First-principles data

Calculations on TaAu3Se4 (P-43m) with EV93 yield a harmonic average of the effective mass of holes over crystal directions of 0.478 m_0.
With LMBJ, we obtain for Sn2Zn3SiO9 (C2) (remark: doubtful) a harmonic average of the effective mass of holes over crystal directions of 2.198 m_0.
Calculations on an isolated sheet of ZrTeS4 (C2/m) (thickness 1 layer) with r2SCAN+D3(BJ) (remark: doubtful) yield a harmonic average of the effective mass of holes over crystal directions of 0.313 m_0.
With rSCAN, we obtain for Pb5SSe4 (I4/m) a harmonic average of the effective mass of holes over crystal directions of 0.138 m_0.
Calculations on wurtzite AlN (P63mc) with SG4 yield a harmonic average of the effective mass of holes over crystal directions of 0.673 m_0 and an optical transition energy (median) of 8.529 eV.
With optB88-vdW, we obtain for AgLi3F4 (Pm-3m) (remark: doubtful) a harmonic average of the effective mass of holes over crystal directions of 1.076 m_0.
Calculations on YK2O6I (Fm-3m) with r2SCAN+D3(BJ) (remark: doubtful) yield a harmonic average of the effective mass of holes over crystal directions of 1.809 m_0.
Calculations on AlTlFr2F6 (Fm-3m) with DFT (r2SCAN) (remark: doubtful) yield a harmonic average of the effective mass of holes over crystal directions of 3.929 m_0.